DFT results

1. α-quartz SiO2(0001) with 9.7 F per nm²: r2SCAN+rVV10 (remark: a thin slab's edges, which may be those of its other face) conduction band minimum relative to the vacuum level -2.78 eV